First-principles data

Within PET-MAD-S 1.6 (machine-learned potential), the phenacite-type trigermanium tetranitride(0001) surface (film thickness 7.8 Å) is found to have a surface formation energy of 2.27 J m⁻². Within r2SCAN+rVV10, Hf2Ti3N5 (R-3m) is found to have an electronic DOS in a window of about ±0.4 eV centered on the Fermi energy of 0.381 states/eV per atom.